bixbyite In2O3 (Ia-3), Fe on In's site, charge +2, spin 3/2, on the In site with 6 O at a mean 2.18 Å, about S6 symmetry, nucleus: In with 6 O at 2.10 to 2.33 Å, 3.33 Å from the atom with the most spin, mean of 6 alike by r2SCAN on HSE06 geometries (remark: the isotropic part lacks core polarization) -> Fermi contact hyperfine parameter a of ¹¹⁵In 12.2 MHz, ¹¹⁵In dipolar hyperfine coupling T (A∥ = A_iso + 2T) 1.87 MHz
monoclinic InGaZnO4 (P2/m, No. 10), interstitial nitrogen (N(i)), Ga and Zn ordered in rows, charge +2, spin 1/2, about Cs symmetry, nucleus: In with 6 O at 2.10 to 2.39 Å, 3.07 Å from the atom with the most spin, mean of 2 alike by HSE06 hybrid DFT (remark: the isotropic part lacks core polarization) -> Fermi contact hyperfine parameter a of ¹¹⁵In 50.3 MHz, ¹¹⁵In dipolar hyperfine coupling T (A∥ = A_iso + 2T) 3.15 MHz